Calculated properties

| Crystal | System | Functional | Remark | Result |
|---|---|---|---|---|
| amorphous Si₃N₄ with surface densities of 4.3 NH₂ and 4.3 NH per nm² | reaction [C4H10N]H* + HfCp(NMe2)3 → [C4H10N]Hf(C5H5)(NMe2)2* + HNMe2 (HfCp(NMe2)3 = (cyclopentadienyl)tris(dimethylamido)hafnium) at a full inhibitor layer of butylamine (bound by BuNH2 → C4H11N*; 1.7 per nm²), simulation cell cross-section 1.16 nm² | HSE06-D3(BJ)//r2SCAN+rVV10 | not checked against measurements; a product has no bond to the surface, and might desorb; its edge-sharing tetrahedra may be unusually reactive; one patch of a glass that a learned potential made; other bonds change too; the slab has a lower form | reaction energy (from the separated reactants to the adsorbed products) -0.70 eV; reaction energy (from the separated reactants to the separated products) -0.40 eV |
| reaction Al(acac)(CH3)* → Al(CH3)* + acac* on Rh(211) | acac: acetylacetonate | RPBE//rev-vdW-DF2 | this method puts whole depositions too far uphill | reaction energy (each species adsorbed separately) 0.09 eV |
| the reaction TiF* → Ti* + F* on Si-terminated C54-TiSi2(111) | - | r2SCAN+rVV10//rev-vdW-DF2 | this method puts whole depositions too far uphill | reaction energy (each species adsorbed separately) 0.96 eV |
| Mo(NH₂)I* decomposition to Mo(NH₂)* + I* over Mo/N-terminated β-Mo₂N(001) | - | optB88-vdW//rev-vdW-DF2 | this method puts whole depositions too far uphill; the program warned about an electronic state | reaction energy (each species adsorbed separately) 0.24 eV |
| dissociation of adsorbed O₂ into 2 O adatoms on Ru(0001) at a Cp coverage of 1.3 nm⁻² | cell cross-section 1.59 nm^2 | rev-vdW-DF2 | not checked against measurements; an adsorbed state may be short-lived; it may split as it lands | reaction energy (each species adsorbed separately) -3.70 eV |
| the reaction SiH2N(CH3)2* → N(CH3)2* + SiH2* on Si-terminated HfSi(210) (axes b < c < a) | - | rev-vdW-DF2 | not checked against measurements | reaction energy (each species adsorbed separately) 0.42 eV |
| amorphous Al2O3 with 7.2 OH per nm² | reaction Ru(tmm)(CO)3 → Ru(tmm)(CO)2* + CO (Ru(tmm)(CO)3 = tricarbonyl(trimethylenemethane)ruthenium) at a full inhibitor layer of acetic acid (bound by AcOH + OH* → C2H3O2* + H2O; 5.4 per nm²), 1.11 nm² cell | optB88-vdW//r2SCAN+rVV10 | not checked against measurements; a surface atom is drawn up, over an unknown barrier; one patch of a glass that a learned potential made; the reference layer relaxed to a lower form; the slab has a lower form | reaction energy (from the separated reactants to the adsorbed products) 1.60 eV; reaction energy (from the separated reactants to the separated products) 1.82 eV |
| surface reaction CH₃CH_ads → CH₃C_ads + H_ads on single-crystal Mo(111) | - | r2SCAN+rVV10//rev-vdW-DF2 | not checked against measurements | reaction energy (each species adsorbed separately) -0.70 eV |
| elementary step Si(CH₃)₃* + * → Si(CH₃)₂* + CH₃* on Cu(111) | - | rev-vdW-DF2 | not checked against measurements | reaction energy (each species adsorbed separately) 0.82 eV |
| clean p(2×2)-reconstructed Ge(100) surface with asymmetric dimers | reaction SiCl4 → SiCl3* + Cl*, simulation cell cross-section 1.28 nm² | optB88-vdW//r2SCAN+rVV10 | not checked against measurements | reaction energy (from the separated reactants to the adsorbed products) -1.57 eV |
| conversion of adsorbed Ir(acac)2 and adsorbed O to adsorbed Ir(CH₃C(O)CC(CH₃)O)(acac) and adsorbed OH on Ir(211) | acac: acetylacetonate | rev-vdW-DF2 | this method puts whole depositions too far uphill | reaction energy (each species adsorbed separately) -0.28 eV |
| bare TiN(100) surface | reaction MoO2Cl2 → MoO2Cl* + Cl* at a full inhibitor layer of 1-hexyne (bound by BuCCH → C6H9* + ½ H2; 5.6 per nm²), simulation cell cross-section 1.78 nm² | optB88-vdW//r2SCAN+rVV10 | not checked against measurements | reaction energy (from the separated reactants to the adsorbed products) -2.37 eV |